Calculations on the (11-20) face of Al6Cu3Mn (P3m1, #156) (thickness t = 8.2 Å) with HSE06 yield a work function φ of 4.4 eV.

Calculations on the (110) surface of Mg4ZnGa (P4/mmm) (9.2 Å film) with PBEsol yield a work function φ of 3.9 eV.

With PBEsol, we obtain for the (110) face of Fe2Mn5Ni3 (Cmmm, #65) (thickness t = 4.6 Å) (remark: doubtful) a work function φ of 4.3 eV.

Calculations on the (110) face of Mn4RhTa5 (P4/mmm, #123) (thickness t = 8.5 Å) with r²SCAN+rVV10 yield a work function φ of 4.7 eV.

Calculations on the (101) face of B2Mo2V (P4/mbm, #127) (thickness t = 8.2 Å) with PBEsol yield a work function φ of 4.0 eV.

With rev-vdW-DF2, we obtain for the (110) face of RuZn4 (I4/m, #87) (thickness t = 4.4 Å) a work function φ of 3.5 eV.

With PBEsol, we obtain for the (110) face of Rh3Sb4Sr2 (Fmmm, #69) (thickness t = 10.3 Å) a work function φ of 3.8 eV.

With SOGGA, we obtain for the (10-10) face of Co3SiTi2 (P63/mmc, #194) (thickness t = 4.1 Å) a work function φ of 4.1 eV.

With r²SCAN+D3(BJ)-ATM, we obtain for the (11-20) face of AgAl6 (R-3m, #166) (thickness t = 7.2 Å) a work function φ of 4.1 eV.

Calculations on the (110) face of RuTaZr (I4mm, #107) (thickness t = 11.3 Å) with HSE06 yield a work function φ of 4.1 eV.

With r2SCAN, we obtain for a (111) film of Pd3V (roughly 11 Å in thickness, outermost Pd sites occupied by Zn) a work function φ of 4.5 eV.

Calculations on the (001) face of Hf4Sc3Zr4 (Immm, #71) (thickness t = 17.4 Å) with HSE03 yield a work function φ of 3.3 eV.

Calculations on the (001) face of BaInSb (Pnma, #62) (thickness t = 9.9 Å) with PBEsol (remark: doubtful) yield a work function φ of 3.6 eV.

Calculations on a (100) film of Ga2Nb2Ti (roughly 14 angstroms thick, using the ordered phase's crystallographic axes, outermost gallium atoms replaced by indium) with PBEsol yield a work function φ of 4.2 eV.

Calculations on a sheet of BSeTa (R-3m, #166) (1-layer) with r2SCAN (remark: doubtful) yield a work function φ of 4.8 eV.

With SCAN+rVV10, we obtain for the (11-20) face of Al6CoCu2Ru (P3m1, #156) (thickness t = 8.2 Å) a work function φ of 4.7 eV.

With HSEsol, we obtain for the (100) face of AgGa2Rh2 (P4/mbm, #127) (thickness t = 14.2 Å) a work function φ of 4.4 eV.

With LDA, we obtain for the (100) face of GeNiZr (Pnma, #62) (thickness t = 13.0 Å) a work function φ of 4.7 eV.

Calculations on the (10-10) face of AlCTa2 MAX phase (P63/mmc, #194) (thickness t = 13.3 Å) with r²SCAN+SOC yield a work function φ of 4.2 eV.

Calculations on the (100) face of CaCu2P2 (P4/nmm, #129) (thickness t = 6.0 Å) with BEEF-vdW yield a work function φ of 4.5 eV.

With r2SCAN, we obtain for the (100) face of Ag2Pd (Pnma, #62) (thickness t = 11.5 Å) a work function φ of 4.4 eV.

With rev-vdW-DF2, we obtain for the (11-20) face of CuGa2LaPt4 (R-3m, #166) (thickness t = 10.6 Å) a work function φ of 4.7 eV.

With LDA, we obtain for a (100) film of AgNiZn4 (~13 Å slab cut parallel to the {001} planes of the tetragonal parent structure) a work function φ of 4.0 eV.

With vdW-DF2, we obtain for the (100) face of Ba2Cu3O2Se2 (I4/mmm, #139) (thickness t = 6.0 Å) a work function φ of 4.2 eV.

With LDA, we obtain for a sheet of SbSe2 a work function φ of 5.6 eV.

With r2SCAN, we obtain for the (100) surface of Pd2Al (Pnma) (8.1 Å film) a work function φ of 4.3 eV.

With MS-B86bl, we obtain for a (10-11) film of Ag2Pd7 (thickness ≈ 11 Å, indexed as {311} in the underlying cubic cell, Au substituted for the outermost Ag) a work function φ of 4.9 eV.

Calculations on the (110) face of Al2FePd (P4/mmm, #123) (thickness t = 6.2 Å) with BEEF-vdW yield a work function φ of 4.9 eV.

Calculations on a (100) film of GaPd2Y (roughly 7 Å in thickness, outermost Ga sites occupied by Al) with HISS yield a work function φ of 4.3 eV.

Calculations on a (010) film of Ag5AlLa6 (parent-cubic {110} orientation, with a thickness of about 8 Å) with PBEsol yield a work function φ of 3.1 eV.

Calculations on the (101) face of Ba2Zn (I4/mcm, #140) (thickness t = 11.0 Å) with r2SCAN yield a work function φ of 2.4 eV.

Calculations on the (110) face of CN4Ti5 (I4/mmm, #139) (thickness t = 8.4 Å) with HSE06 yield a work function φ of 2.8 eV.